DFT results

| Crystal | Symmetry | System | lab value | Method | Remark | Result |
|---|---|---|---|---|---|---|
| trigonal Mo1 S3 Se1 Ta1 | P3m1 | neutral Mo_S (site 3 of 6), 36-atom host supercell | - | r²SCAN+rVV10 | - | average outward movement of the atoms coordinating the defect site -0.205 Å; maximum host-atom displacement 0.385 Å |
| orthorhombic Ge2 Si1 Sn1 | Pmm2 | P_Ge (site 3 of 6), substitution level 1/16 | - | DFT (r2SCAN) | - | a-axis lattice constant 4.154 Å; cell length b 8.237 Å; lattice parameter c 11.61 Å; average of the 4 shortest interatomic distances from the doping site 2.540 Å; volumetric strain based on volume per atom -0.141 % |
| fluorite-type PtGa2 | - | - | band gap = 0 eV (CaF2 type, a metal, no gap) | DFT (r2SCAN) | - | calculated electronic band gap 0.0 eV |
| Mo3Se3I | R-3 | neutral Mo interstitial, 28-atom cell | - | optB88-vdW | doubtful: the average over energy may be far from the value at the Fermi level itself, and can even change the other way | D(E) averaged from about 0.4 eV below to about 0.4 eV above EF 0.366 states/eV per atom |
| La5 Mg6 Sr1 | - | film, in (001) orientation,, around 8 Å thick, {110} surface in the parent cubic setting | - | LDA (VWN) | doubtful | D(E) averaged from about 0.2 eV below to about 0.2 eV above EF 1.355 states/eV per atom |
| orthorhombic Mo1 S8 Ta2 W1 | Pmm2 | - | - | rVV10 | - | D(E) averaged from about 0.4 eV below to about 0.4 eV above EF 0.486 states/eV per atom; G_VRH 31.17 GPa; Hill-averaged Young's modulus 78.97 GPa; highest Γ-point phonon frequency of the simulation cell 391.4 cm-1; mixing energy relative to TaMoS4 and TaWS4 in the Pmma structure -0.046 meV atom⁻¹; Poisson's ratio νH in the Hill approximation 0.267 |
| hexagonal Ir1 Te2 Zr6 | P-62m | - | - | SOGGA | - | D(E) averaged from about 0.4 eV below to about 0.4 eV above EF 0.718 states/eV per atom |
| hexagonal In1 Zr5 | P-62m | Pb_In, substitution level 1/6 | - | DFT-PBEsol | - | substitution energy E_sub 0.3 eV |
| hexagonal Cu1 Mg1 P1(11-20) slab | P63mc | 5.9 Å slab | - | DFT (LDA) | doubtful: it includes the strain energy of another functional's geometry | surface energy 1.1 J/m² |
| Ag5 Al3 | - | film, in (100) orientation,, thickness ≈ 9 Å, indexed as {103} in the underlying tetragonal cell, Au substituted for the outermost Ag | - | rMS-RPBEl | - | D(E) averaged from about 0.2 eV below to about 0.2 eV above EF 0.323 states/eV per atom |
| trigonal Ga1 In7 Se6 Te2 | P3m1 | neutral V_In (site 6 of 7), 48-atom host supercell | - | DD-RSH-CAM | doubtful: the step to a band edge, which was taken from another method's bands, may not hold here | calculated gap between the highest occupied and lowest unoccupied levels 0.000 eV |
| monoclinic Cl4 Mg1 Tl2 | C2/m | O_Cl (2-fold site), 8.33% O doping | - | hybrid DFT (HSE06) | - | a-axis lattice constant 12.87 Å; cell length b 3.887 Å; lattice parameter c 8.393 Å; average of the 2 shortest interatomic distances from the doping site 1.997 Å; volumetric strain based on volume per atom -2.588 % |
| Ti9ScAl26 | I4/mmm | - | - | DFT-PBEsol | - | D(E) averaged from about 0.4 eV below to about 0.4 eV above EF 0.508 states/eV per atom |
| trigonal F6 Li1 Rb1 Rh1(11-20) slab | P312 | 7.9 Å slab | - | r²SCAN+rVV10 | - | E_vac − E_CBM 6.9 eV |
| cubic Cl6 Cs2 Pb1 Pd1 | Fm-3m | Pt_Pd, substitution level 1/4 | - | rMS-RPBEl | doubtful: it includes the strain energy of another functional's geometry | substitution energy E_sub 0.9 eV |
| trigonal Hf1 Se6 Ta1 Zr1 | P3m1 | P_Se (site 2 of 6), substitution level 1/24 | - | r²SCAN+D3(BJ) | - | substitution energy E_sub 2.0 eV |
| monoclinic Nb1 O4 V1 | C2/m | - | - | hybrid DFT (HSE06) | - | magnetic moment 0.3 μ_B/atom |
| trigonal Hf1 S4 V1 | P-3m1 | - | - | r²SCAN+D3(BJ) | - | a-axis lattice constant 3.474 Å; lattice parameter c 22.77 Å |
| orthorhombic Al1 Ga1 Mn1 | Amm2 | - | - | hybrid DFT (HSE06) | - | magnetic moment 1.1 μ_B/atom |
| rhombohedral Mo6 Nb1(10-10) slab | R-3 | 3.4 Å slab | - | r²SCAN+SOC | - | D(E) averaged from about 0.2 eV below to about 0.2 eV above EF 1.219 states/eV per atom |
| tetragonal Ru4 Sc3 V1 | P4/mmm | - | - | mBEEF | - | D(E) averaged from about 0.4 eV below to about 0.4 eV above EF 0.509 states/eV per atom |
| TiV2N | P4/nmm | neutral V-on-Ti antisite, 32-atom cell, from the pure elements | - | DFT-PBEsol | - | formation energy E_f 1.1 eV |
| orthorhombic Pd2 S2 Y7(010) slab | Imm2 | 14.9 Å slab | - | DFT-PBEsol | - | D(E) averaged from about 0.2 eV below to about 0.2 eV above EF 1.095 states/eV per atom |
| LaIrO5 | C2/c | - | - | SevenNet-l3i5 (machine-learned potential) | - | ΔHf -1.5 eV per atom |